First-principles data

ordered In0.75Ga0.25Te (space group I422), at 1 GPa by MACE-MPA-0 (machine-learned potential) -> average volume per atom 31 A^3/atom